Computed values

formula	case	functional	remark	result
AlN(0001) slab with three F adatoms per four first-layer Al atoms	surface Al atom (bonded to F and 3 N; 1.7 Å below the adsorbate-free surface's top heavy atom; one of 3 alike) beside intact adsorbed SiMe3Cl, surface concentration Γ = 1.00 nm⁻²	HSE06 ΔSCF on r2SCAN+rVV10 geometries	its lab check passed, but had no case like this; the slab has an unscreened polarization field; the slab's own field lowers the top's lines by roughly 0.55 eV against the substrate's; at best metastable, as a reacted form is lower; a bond of the surface opens	aluminum 2p3/2 core-electron binding energy shift (ΔCEBE) from the same level in the substrate -0.32 eV
bare α-Al2O3(1-102)	surface Al atom (bonded to 5 O, and to Cl of the adsorbate; 0.3 Å below the adsorbate-free surface's top heavy atom) beside intact adsorbed HfCl4, coverage 0.82 per nm²	r2SCAN ΔSCF on r2SCAN+rVV10 geometries	its lab check passed, but had no case like this	aluminum 2p3/2 core-electron binding energy shift (ΔCEBE) from the same level in the substrate 0.46 eV; initial-state component of the Al 2p3/2 binding energy shift with respect to the substrate line 0.51 eV; Al 2p3/2 XPS shift due to final-state effects, measured from the substrate's own peak -0.05 eV